Computed values

According to MS2, C10H4N2S2 (P-1) has a calculated smallest direct gap of 2.365 eV.
According to HSE06, Pb2AlNbO6 (Fm-3m) has a volume of 12.0 Å³ per atom.
According to MN12-SX, C8H4N2Se2 (P2_1/c) has a calculated band gap of 3.72 eV.
At the PBEsol level, Sn5Hg2Se3Te4 (Imm2) shows a density of 7.368 g/cm³, a mean distance to the nearest neighbour of 2.943 Å, a lattice constant a of 4.295 Å, a lattice constant b of 6.010 Å, a lattice constant c of 30.42 Å and a mean distance from the Hg site to its 6 nearest neighbours of 3.041 Å.